Computed values

formula; system; method; remark; (+1/0) charge transition level above the VBM of amorphous Al2O3 [eV]
a-Al2O3/a-SiO2 interface with a nearby oxygen vacancy; 5.2 Å deep in a-Al2O3, measured from interface 1; TASK; "one site in one model; a metastable level in HSE06; includes a wider rearrangement of the stack; the carrier is trapped on other atoms nearby; the same calculation in HSE06 missed its lab check"; 3.56